Calculated properties

When the P–Hf complex (P_Si–Hf_Si) in beta-silicon nitride [P63/m] (charge state -3, C1 symmetry) is calculated with PBEsol at r2SCAN's lattice (remark: further local modes may be missing), the average distance between the defect P atom and 2 neighboring N atoms is 1.844 Å.